Calculated properties

C (#227), Sn–O defect pair (Sn(C)–O(C)), charge -1, spin 1/2, about C1 symmetry, nucleus: C with 4 C at 1.52 to 1.55 Å, 2.3 Å from the atom with the most spin / HSE / A(¹³C) principal value (smallest in magnitude) 20.5 MHz / intermediate-magnitude principal value of the ¹³C hyperfine tensor 21.1 MHz / A(¹³C) principal value (largest in magnitude) 28.1 MHz / core spin-polarisation contribution to the ¹³C Fermi contact term -1.50 MHz
c-BN, C–C defect pair (C(B)–C(B)), charge +1, spin 1/2, about Cs symmetry, nucleus: C with 4 N at 1.42 to 1.52 Å, part of the defect, 2.85 Å from the atom with the most spin / HSE / A(¹³C) principal value (smallest in magnitude) -6.70 MHz / intermediate-magnitude principal value of the ¹³C hyperfine tensor -7.75 MHz / A(¹³C) principal value (largest in magnitude) -9.92 MHz / core spin-polarisation contribution to the ¹³C Fermi contact term -0.07 MHz
4H-SiC (#186), Ir on the Si site (Ir(Si)), 4H polytype, charge 0, spin 1/2, on the hexagonal site of Si, about Cs symmetry, nucleus: C with 3 Si at 1.86 to 1.90 Å and 1 Ir at 1.99 Å, 1.99 Å from the atom with the most spin, mean of 2 alike / HSE / A(¹³C) principal value (smallest in magnitude) 7.35 MHz / intermediate-magnitude principal value of the ¹³C hyperfine tensor -7.56 MHz / A(¹³C) principal value (largest in magnitude) -8.36 MHz / core spin-polarisation contribution to the ¹³C Fermi contact term -3.98 MHz